We ran r2SCAN meta-GGA on a Zn atom (bonded to 4 O; 3.48 Å from the defect) at an O vacancy holding two H (charge 0; as two H on metals; the missing O was bonded to 2 In, 1 Ga and 1 Zn; nearest metals Ga at 1.7 Å, Zn at 2.1 Å, In at 2.5 Å, In at 2.8 Å and Ga at 2.9 Å) in amorphous InGaZnO4 of low density (5.53 g/cm³) (remark: not checked against measurements; a learned potential made the glass; with the core hole its sign may differ) and found that its initial-state Zn 1s core-level binding energy shift relative to the Zn average in the defect-free film is -0.06 eV and its Zn 1s binding energy shift in the initial-state approximation, relative to the same atom without the defect is -0.04 eV.